r2SCAN+rVV10 run on AlN(0001), with three F for every four top Al atoms, surface Al atom (bonded to 3 N and F; 1.8 Å below the adsorbate-free surface's top heavy atom) beside intact adsorbed pyridine, coverage 1.00 per nm² (remark: the slab has an unscreened polarization field; a bond of the surface opens) finished: shortest Al–N bond length = 1.86 Å, longest Al–N bond = 1.92 Å, Al–F bond length = 1.91 Å